Simulation summary

wolframite-type ScTaO$_4$ / DFT (PBEsol) / V/N 12 A^3/atom